Simulation summary

BaSb2O6 (P-31m)
functional: an optimally tuned hybrid (PBE-based, with a spin-orbit correction)
calculated smallest vertical gap minus fundamental gap at the optimally tuned hybrid level: 0.08 eV

Zn2MgN2 (P-3m1)
functional: an optimally tuned hybrid (PBE-based, with a spin-orbit correction)
calculated smallest vertical gap minus fundamental gap at the optimally tuned hybrid level: 0.00 eV

RuSi2 (Cmce)
functional: an optimally tuned hybrid (PBE-based, with a spin-orbit correction)
calculated smallest vertical gap minus fundamental gap at the optimally tuned hybrid level: 0.02 eV

ZrCaN2 (R-3m)
functional: an optimally tuned hybrid (PBE-based, with a spin-orbit correction)
calculated smallest vertical gap minus fundamental gap at the optimally tuned hybrid level: 0.68 eV